Computed values

crystal, space group, system, method, mean distance to the nearest neighbour [Å], distance between the film's outermost nuclei [Å], shortest distance between two atoms [Å]
TaC (tantalum monocarbide), No. 186, "(101̄0)-oriented surface, 14.7 Å thick layer", DFT (PBEsol), 2.044, 13.70, 1.965